Interstitial Pt in 3C-SiC (F-43m) (charge +2, no free-carrier scattering, 1e20 defects/cm³) was studied in HSE06 (partly with r²SCAN force constants) + T-matrix and Boltzmann transport (remark: the same calculation in r2SCAN missed its lab check on dopants that give free carriers; the defect's scattering is probably a little low; may not be converged in the phonon mesh; from a small supercell, whose images affect the defect strongly), where its lattice thermal conductivity at 200 K equals 150 W/(m K), its lattice thermal conductivity at 400 K equals 115 W/(m K) and its lattice thermal conductivity at 600 K equals 92.4 W/(m K). Within rev-vdW-DF2//r²SCAN+rVV10, the removal of one surface atom as GeH2(g) on Si₀.₅Ge₀.₅(100) with the buckled-dimer p(2×2) reconstruction, originally bare, with an adsorbed H density of 9.8 atoms nm⁻² (cell area 1.23 nm²) (remark: not checked against measurements; a rebuilt layer, which a real surface needn't reach; an upper bound; one random arrangement of the alloy) is found to have a removal energy (at the easiest site found, with any ligands taken from the surface) of 3.35 eV. A C atom (in CH3O; bonded to 3 H and O) of reacted SiMe3(OMe) (split into C3H9Si (on O) and CH3O (on Zr)) on bare m-ZrO₂(1̄11) surface (0.75 nm⁻² coverage) was studied in HSE06 ΔSCF on r²SCAN+rVV10 geometries (remark: not checked against measurements; other products may be lower), where its core-level C 1s binding-energy shift (relative to C bonded to 3 H and O in gaseous SiMe3(OMe)) equals -1.03 eV. An O atom (neighbours Zn at 2.01 Å (which has 4 O), In at 2.11 Å (5 O), In at 2.20 Å (5 O), In at 2.32 Å (4 O); 3.29 Å from the defect) at an O vacancy (charge 0; the missing O was bonded to 3 In; nearest metals In at 1.4 Å, In at 2.1 Å, In at 2.4 Å, In at 3.3 Å and In at 3.3 Å) in amorphous In-Zn oxide (In:Zn = 2:1) (1 eV broadening, energy scale calibrated to ZnO's measured peak) was studied in r²SCAN with a full core hole (remark: such values missed their lab check; a learned potential made the glass), where its onset of the O K-edge absorption (where the cross-section reaches 0.25 Mb) equals 531.59 eV, its centroid of the O K-edge absorption (over 528 to 548 eV) equals 538.06 eV, its peak energy of the O K-edge absorption (1st of 2 peaks) equals 533.0 eV and its peak energy of the O K-edge absorption (2nd of 2 peaks) equals 535.2 eV. hydrolytic Si–N scission by the acid H₃O⁺(aq) in a Si(NH₂)₂(OH)-NH₂ cluster representing silicon nitride (extra explicit waters: 3, etchant: 1 M, mechanism: associative) was studied in ωB97M-V/C-PCM//B3LYP-D4 (remark: this method missed its lab check), where its Gibbs energy of the second intermediate relative to the separated reactants (adduct, 25 °C) equals -4.8 kJ/mol, its Gibbs energy of the third intermediate relative to the separated reactants (adduct, 25 °C) equals -87.8 kJ/mol and its Gibbs energy of the fourth transition state relative to the separated reactants (Si-N breaks, 25 °C) equals -59.1 kJ/mol. Within transition-state theory on ωB97M-V//r²SCAN+rVV10 with a CCSD(T) cluster correction, the reaction Si2H6(g) + H* → SiH3* + SiH4(g) (exchange with a surface group; the molecule's Si atom gives one of its own H atoms to the leaving group, and takes the surface's) at a surface Sn atom next to Ge on Ge(001)-2x1:H (surface supercell of 2.56 nm²) (remark: not checked against measurements) is found to have a log10 of the rate of crossing the barrier in s⁻¹ (from the gas at 1 Torr, per free site, 300 °C) of -11.5, a log10 of the rate of crossing the barrier in s⁻¹ (from the gas at 1 Torr, per free site, 400 °C) of -9.4, a log10 of the rate of crossing the barrier in s⁻¹ (from the gas at 1 Torr, per free site, 500 °C) of -7.8, a log10 of the rate constant of crossing the barrier in s⁻¹ (from the adsorbed state, 300 °C) of -4.5, a log10 of the rate constant of crossing the barrier in s⁻¹ (from the adsorbed state, 400 °C) of -1.9 and a log10 of the rate constant of crossing the barrier in s⁻¹ (from the adsorbed state, 500 °C) of 0.0. Within binary-encounter-Bethe (BEB) theory on G0W0 levels//ωB97X-D3(BJ), gaseous MoCl4(OtBu) (name: (tert-butoxo)tetrachloromolybdenum) (remark: not checked against measurements) is found to have a total electron-impact ionization cross section at 70 eV of 31.7 Å², a total electron-impact ionization cross section at 100 eV of 30.6 Å², a total electron-impact ionization cross section at 200 eV of 24.0 Å², a total electron-impact ionization cross section at 500 eV of 14.0 Å² and a total electron-impact ionization cross section at 1000 eV of 8.44 Å². An N atom (in a molecule with no bond to the surface; bonded to 2 C and Sn; one of 3 alike) of intact adsorbed Sn(NMe2)4 on α-cristobalite SiO2(101) with 2.4 OSiMe3 and 2.4 OH per nm² (coverage 0.61 per nm²) was studied in r²SCAN ΔSCF on r²SCAN+rVV10 geometries (remark: not checked against measurements; one of several forms of this termination; at best metastable, as a reacted form is lower), where its core-level N 1s binding-energy shift (relative to N bonded to 2 C and Sn in gaseous Sn(NMe2)4) equals -0.54 eV, its initial-state part of the N 1s shift (relative to N bonded to 2 C and Sn in gaseous Sn(NMe2)4) equals 0.19 eV and its final-state (screening) part of the N 1s shift (relative to N bonded to 2 C and Sn in gaseous Sn(NMe2)4) equals -0.73 eV. tetragonal (P42/nmc) HfO2 with Al on 12.5% of the cation sites and Mo on 6.25% of the cation sites (stress-free, one quasi-random Hf26Al4Mo2O64 cell) was studied in r²SCAN+rVV10 (remark: the tetragonal cell is distorted, and is tetragonal only on average), where its volume per cation site equals 32.65 Å³. A Cr interstitial defect in theta-alumina (at the lowest point of the migration energy curve) was studied in r2SCAN meta-GGA (remark: a rival form or path lies close; not checked against measurements), where its relaxation volume (charge 0) equals 17.1 Å³. Within B2GP-PLYP-D3(BJ)//ωB97X-D3(BJ), the gas-phase dissociative electron attachment e⁻ + NiH(dmamp) → NiH⁻ + dmamp (dmamp: 1-dimethylamino-2-methyl-2-propoxo) (remark: not checked against measurements; a ground state's spin is unsure) is found to have a thermochemical threshold energy at 0 K of 3.85 eV. Within RPBE on rescaled rev-vdW-DF2 geometries, inward diffusion of H at the Co/Si-terminated CoSi2(110) surface (1.2 H atoms/nm², from its most stable site up to 2.15 Å deep to that 2.15 to 4.3 Å deep) (remark: not checked against measurements; not the effective barrier, as the route passes a lower minimum that would trap the atom) is found to have an energy of the saddle point relative to the starting site (without zero-point energy) of 0.21 eV.